DFT results

rev-vdW-DF2 gives an ordered monolayer of the carboxylic acid C5H10O2 (R-COOH → RCOO* + H*, R = butyl, H* on a surface anion) on pristine (0001) surface of hexagonal La2O3 (3.74 molecules/nm², 2 per cell) (remark: not checked against measurements; includes a rearrangement of the surface) an energy of reaction per attached molecule starting from the unfunctionalised substrate and the gas (negative if downhill) of -2.15 eV and a ΔE_rxn per unit area (vs uncoated surface + gas, negative if exothermic) of -8.0 eV/nm².
r2SCAN meta-GGA predicts that one Cl atom captured by the N monovacancy in trigonal niobium subnitride (Nb2N) in P-31m, trigonal (the lowest of the inequivalent N sites, Cl coordinated by 6 Nb, vacancy formation included, Cl supplied by HCl releasing H2, removed N to the pure element) (remark: not checked against measurements) has an E_sol (no ZPE) of 6.04 eV and a dissolution energy including zero-point vibrational energy of 6.06 eV.
r2SCAN molecular dynamics predicts that the recoil ejection of Hf from the surface of clean amorphous HfO2 after addition of HCl at 2.5 nm⁻² (Hf kicked along the outward surface normal, bonded by 5 Hf-O and 2 Hf-Cl bonds, 1.56 Å beneath the topmost atom, 1.19 nm² supercell, T = 0 K) (remark: not checked against measurements; may be off, as the trajectory didn't conserve energy well; it passes close to another atom; a learned potential made the glass; from the kinematics of one elastic head-on hit from behind, so not a sputtering threshold) has a minimum He ion energy needed to transfer the threshold recoil energy of 217 eV, a minimum Ne ion energy needed to transfer the threshold recoil energy of 51.1 eV, a minimum Ar ion energy needed to transfer the threshold recoil energy of 31.2 eV, a minimum Kr ion energy needed to transfer the threshold recoil energy of 21.4 eV, a minimum Xe ion energy needed to transfer the threshold recoil energy of 19.1 eV and a threshold electron energy for knock-on ejection of 835 keV.
transition-state theory with Eckart tunneling on r2SCAN-D4//ωB97X-D3(BJ) gives the gas-phase abstraction TiCpCl3 + GeH3 → TiCpCl2 + GeH3Cl (remark: not checked against measurements) a log₁₀[k∞(100 °C)/(cm³ molec⁻¹ s⁻¹)] of -13.4, a log₁₀[k∞(200 °C)/(cm³ molec⁻¹ s⁻¹)] of -13.6, a log₁₀[k∞(300 °C)/(cm³ molec⁻¹ s⁻¹)] of -13.7 and a log₁₀[k∞(400 °C)/(cm³ molec⁻¹ s⁻¹)] of -13.7.
PBEsol on rescaled r2SCAN geometries predicts that a self-supporting film (orientation (10-11), thickness 0.41 nm) of hexagonal vanadium disilicide (VSi2) in P6222, hexagonal (9 atomic planes, both surfaces truncated at the Si plane 0.60 Å above the next Si plane) (remark: not checked against measurements) has an E − E_bulk per atom (0 K, μ of excess atoms set to that of diamond-cubic Si) of 0.837 eV per atom and an excess energy normalized by nominal surface area (T = 0 K, extra atoms referred to diamond-phase Si) of 2.19 J/m^2.
PBEsol on HSE06 geometries gives Zn on C's site in C in Fd-3m (charge 0, spin 1, about C2v symmetry, nucleus: C with 4 C at 1.53 to 1.55 Å, 2.34 Å from the atom with the most spin, mean of 6 alike) an isotropic ¹³C hyperfine coupling constant of 11.2 MHz, a ¹³C anisotropic hyperfine parameter b (A∥ = a + 2b) of 2.49 MHz and a Voronoi spin population of the atom of 0.037 electrons.
r2SCAN+rVV10 predicts that the reaction Zn-O + HCl → Zn-Cl + H-O of one molecule with one Zn-O bond in glassy ZnSnO3 (at one 2 Å bond picked for a low transition state and for a low product, with the attacked Zn bonded to 4 O, and the leaving O to 1 Zn and 2 Sn at angles of 102° and 117° to the bond) (remark: a learned potential made the glass; other bonds change too; the molecule falls apart with no barrier; includes a lasting rearrangement of the glass) has a zero-point vibrational energy correction to the reaction energy (isolated molecule and bare glass as reactants) of 0.17 eV.
LAK on r2SCAN geometries predicts that an O atom (bonded to 4 In; 2.92 Å from the defect) at an O vacancy (charge 0; the missing O was bonded to 2 In and 1 Zn; nearest metals In at 1.8 Å, Zn at 2.0 Å, In at 2.1 Å, In at 3.5 Å and Ga at 3.5 Å) in non-crystalline In–Ga–Zn oxide with [In]:[Ga]:[Zn] = 4:2:3 (remark: such values missed their lab check; a learned potential made the glass) has a ¹⁷O quadrupolar coupling constant C_Q of 1.82 MHz.